PBEsol on rescaled RPBE geometries predicts that the H interstitial in Co (P6₃/mmc) (FM state, most stable position, H 6-fold coordinated to Co, H chemical potential from H₂(g)) has a solution energy (without zero-point energy) of -0.14 eV and a solution energy (with zero-point energy from RPBE) of -0.10 eV.
PBEsol on r²SCAN geometries gives a Cu-for-C substitution in WC (P6̄m2) (Δμi ≤ 0 and vacancy E_f ≥ 0 as the only bounds on the rich limits, no limits from other compounds) (remark: not checked against measurements) a solution energy (W-rich, Cu from bulk Cu) of 5.90 eV and a solution energy (C-rich, Cu from bulk Cu) of 6.39 eV.
PBEsol on r²SCAN geometries predicts that a Fe substitutional in Ir (Fm3̄m) (remark: not checked against measurements) has a solution energy (against bulk Fe) of -0.35 eV.
r²SCAN on r²SCAN+rVV10 geometries predicts that one Kr atom in fluorinated silica glass (SiOF) at 7 at.% F (simulated as Si₃₆F₈O₆₈) (most stable site in a single supercell, center 3.35 Å from the nearest unperturbed host atom, shortest guest–host distance d(Kr–F) = 3.39 Å) (remark: not checked against measurements; the glass is a bond-switching model) has a solution energy (from the free gas, negative if bound) of -0.09 eV.
rev-vdW-DF2 on r²SCAN+rVV10 geometries gives one He atom in porous OSG low-k dielectric (SiCOH) with Si:CH3 = 3:2 (represented by Si₂₇C₁₈O₄₅H₅₄) (most stable site in a single supercell, center 3.29 Å from the nearest unperturbed host atom, shortest guest–host distance d(He–O) = 3.29 Å) (remark: not checked against measurements; the glass is a bond-switching model) a solution energy (from the free gas, negative if bound) of -0.04 eV.
r²SCAN+rVV10 predicts that one CO molecule in amorphous SiC:H with a hydrogen content of 42 at.% (simulation cell Si₄₀C₄₄H₆₀) (most stable site in a single supercell, center 2.3 Å from the nearest unperturbed host atom, shortest guest–host distance d(C–H) = 2.46 Å) (remark: not checked against measurements; the glass is a bond-switching model; for the intact gas, which may also react with the glass) has a solution energy (from the free gas, negative if bound) of -0.09 eV and a zero-point correction to the solution energy of 0.04 eV.
r²SCAN on r²SCAN+rVV10 geometries gives one H2 molecule in amorphous phase of ZrO₂ (most stable site in a single supercell, center 2.37 Å from the nearest unperturbed host atom, shortest guest–host distance d(H–O) = 2.31 Å) (remark: not checked against measurements; a learned potential made the glass; for the intact gas, which may also react with the glass) a solution energy (from the free gas, negative if bound) of 0.19 eV.
r²SCAN+rVV10 on rescaled r²SCAN geometries gives O bound to the Ti vacancy in Ti₂N (P4₂/mnm) (O coordination: 5 Ti + 2 N, incl. E_f(V_Ti) vs. elemental Ti, O source: H₂O, H₂ released) (remark: not checked against measurements) a solution energy (without zero-point energy) of 1.59 eV and a solution energy (with zero-point energy from r2SCAN) of 1.36 eV.